Calculated properties

formula; symmetry; system; method; remark; defect formation energy [eV]
Cd1 Na2 Se4 Si1; #121; neutral interstitial selenium, supercell size: 32 atoms, reference: pure elements; r2SCAN meta-GGA; -; 1.4
Nb1 Ni1 Ti1; #46; neutral vacant niobium site, supercell size: 24 atoms, reference: pure elements; DFT (PBEsol); -; 2.6
Ag4 Lu1; #12; neutral lutetium-on-silver antisite defect, supercell of 30 atoms, under silver-rich conditions; PET-OMAD-S (machine-learned potential); -; 1.0
As6 Mo1 Ta1 W2; #8; neutral vacant tungsten site (6-fold site), supercell size: 30 atoms, reference: pure elements; rev-vdW-DF2; doubtful: it includes the strain energy of another functional's geometry; 1.5
Y6As2PTe3; P-1; neutral P-on-As antisite, 36-atom cell, from the pure elements; PET-MAD-S 1.6 (machine-learned potential); -; -0.2
RhZnSb; F-43m; neutral Rh vacancy, 24-atom cell, from the pure elements; HSE06 hybrid DFT; doubtful: it includes the strain energy of another functional's geometry; 1.5
La3 Pt1 Rh2 Sn3; #157; neutral vacant tin site, supercell size: 27 atoms, reference: pure elements; PET-MAD-S 1.6 (machine-learned potential); -; 2.0
Au1 Hf4 Zn3; #25; neutral vacant hafnium site (next to 4 Au, 6 Hf and 3 Zn), supercell size: 32 atoms, reference: pure elements; r2SCAN meta-GGA; -; 2.5
Ga1 Ge4 La2 Ni3; #115; neutral gallium-on-lanthanum antisite defect, supercell size: 30 atoms, reference: pure elements; PET-OMat-S (machine-learned potential); -; 3.4
Al1 Ca2 Cu4 Zn3; #115; neutral aluminum-on-copper antisite defect (site 3 of 3), supercell size: 30 atoms, reference: pure elements; PET-OMat-S (machine-learned potential); -; 0.1
Ca2 In8 Rh1; #123; neutral vacant calcium site, supercell size: 33 atoms, reference: pure elements; r2SCAN+D3(BJ)-ATM; -; 2.1
Al1 Ga6 N3 P4; #160; neutral vacant nitrogen site (site 2 of 3), supercell size: 56 atoms, reference: pure elements; r2SCAN meta-GGA; doubtful; 2.7
NaAuS2O8; P21/c; neutral S-on-Au antisite, 48-atom cell, from the pure elements; MACE-MPA-0 (machine-learned potential); -; 0.4
Ti2NbZn; I4/mmm; neutral Ti-on-Zn antisite, 36-atom cell, from the pure elements; DFT (PBEsol); -; 0.9
TiNi3Si4; Pmc21; neutral Ni vacancy (8-fold site), 32-atom cell, from the pure elements; DFT (PBEsol); -; 1.8
Ti3 W1; #63; neutral vacant tungsten site, supercell of 32 atoms, under tungsten-rich conditions; r2SCAN meta-GGA; -; 1.4
Fe1 H6 Mg1 Rb2; #164; neutral interstitial iron, supercell size: 60 atoms, reference: pure elements; r2SCAN+rVV10; doubtful: it includes the strain energy of another functional's geometry; 3.7
ordered GaSe₀.₃₇₅S₀.₆₂₅; #1; neutral vacant gallium site (site 3 of 8), supercell size: 32 atoms, reference: pure elements; rVV10; doubtful; 2.4
C3 Si4 Sn3; #1; neutral interstitial oxygen atom, supercell size: 30 atoms, reference: pure elements; r2SCAN+D3(BJ)-ATM; -; -3.0
Z phase (NbCrN); -; neutral nitrogen-on-chromium antisite defect, supercell size: 24 atoms, reference: pure elements; DFT (PBEsol); -; 1.6
Nb1 Sc1 Si1; #129; neutral niobium-on-scandium antisite defect, supercell size: 24 atoms, reference: pure elements; r2SCAN meta-GGA; -; 0.5
La6As2P3Se; P-1; neutral P vacancy (site 1 of 2), 36-atom cell, from the pure elements; PET-OMat-S (machine-learned potential); -; 3.6
Ca6Au5Cu; Cmmm; neutral Ca-on-Au antisite (site 1 of 3), 36-atom cell, from the pure elements; r2SCAN meta-GGA; doubtful; 2.1
LaZnAl; C2/m; neutral C interstitial, 24-atom cell, from the pure elements; PET-OMAD-S (machine-learned potential); -; 0.7
ordered Mg₀.₅Cd₀.₅Te; #12; neutral cadmium-on-tellurium antisite defect (next to 2 Cd and 4 Mg), supercell size: 48 atoms, reference: pure elements; OFR2; doubtful: it includes the strain energy of another functional's geometry; 1.4
Ag4 Zn3; #139; neutral silver-on-zinc antisite defect (next to 4 Ag and 8 Zn), supercell of 35 atoms, under zinc-rich conditions; r2SCAN meta-GGA; doubtful; 0.0
Ba2 Eu1 Nb1 O6; #87; neutral vacant oxygen site (4-fold site), supercell size: 30 atoms, reference: pure elements; DFT (PBEsol); -; 3.6
As4 Cd2 Ge1 Sn1; #121; neutral vacant tin site, supercell size: 32 atoms, reference: pure elements; PET-OMat-S (machine-learned potential); -; 2.7
Cd3 S2 Te2 Zn1; #6; neutral vacant zinc site, supercell size: 32 atoms, reference: pure elements; DFT (PBEsol); -; 2.6
Br3 Ge1 In1; #2; neutral vacant indium site, supercell size: 30 atoms, reference: pure elements; r2SCAN meta-GGA; doubtful: it includes the strain energy of another functional's geometry; 0.7
Ir2 Pd1 Sc4 Zn1; #166; neutral vacant zinc site, supercell size: 32 atoms, reference: pure elements; DFT (PBEsol); -; 0.6
Mg3Cd3STe5; P3m1; neutral Cd vacancy (next to 3 S and 1 Te), 48-atom cell, from the pure elements; r2SCAN+D4; -; 3.6